Q: What does OFR2 give for SiZnZr (P-6m2)?
A: The average volume per atom is 16.3 Å^3/atom.